Simulation summary

solid Hf(C13H21)(Me)3 (C13H21 has SMILES CC(C)(C)c1cc[c-](C(C)(C)C)c1), 4 formula units per primitive cell of the P21/c molecular crystal by r²SCAN+rVV10//rev-vdW-DF2 (remark: the same calculation in rev-vdW-DF2 missed its lab check on differences between like compounds) → ΔE_sub (static, no vibrations) 102.4 kJ/mol, heat of sublimation at 298 K (approximated as static energy − 2RT) 97.4 kJ/mol
solid Ga(C12H22N3)(Me)2 (C12H22N3 has SMILES CN(C)Cc1ccc(CNC(C)(C)C)[n-]1), molecular crystal, space group P21/c, 4 formula units per primitive cell, hypothetical packing copied from the Al analogue by rev-vdW-DF2 (remark: this method missed its lab check on differences between like compounds; this functional's sublimation energies depend on the pseudopotentials) → ΔE_sub (static, no vibrations) 129.1 kJ/mol, heat of sublimation at 298 K (approximated as static energy − 2RT) 124.1 kJ/mol, E(unrelaxed isolated molecule) − E(crystal per molecule) 137.3 kJ/mol, conformational energy change from the in-crystal to the relaxed gas-phase geometry -8.1 kJ/mol